Calculated properties

DFT (r2SCAN) predicts that LaNi4Au8 (space group I4/mmm) has a lanthanum electric field gradient (V$_{zz}$) of 2.08 ×10²¹ V/m², a La quadrupolar asymmetry parameter η$_{Q}$ of 0.03, a La quadrupolar coupling constant C$_{Q}$ (absolute value) of 10.4 MHz, a highest La NQR frequency of 2.22 MHz, a nickel electric field gradient (V$_{zz}$) of 3.68 ×10²¹ V/m² and a Ni quadrupolar asymmetry parameter η$_{Q}$ of 0.91.